Computed values

| compound | symmetry | method | result |
|---|---|---|---|
| cubic Co₄TaSc | F4̄3m, cubic | DFT-r2SCAN | interband ε_2 at 0.5 eV 82; interband ε_2 at 0.75 eV 58; interband ε_2 at 1 eV 49; interband ε_2 at 1.25 eV 45; interband ε_2 at 1.5 eV 40; interband ε_2 at 2 eV 31 |
| monoclinic RhSc₂Si₂ | C2/m, monoclinic | DFT-r2SCAN | interband ε_2 at 3 eV 13; interband ε_2 at 5 eV 9.6 |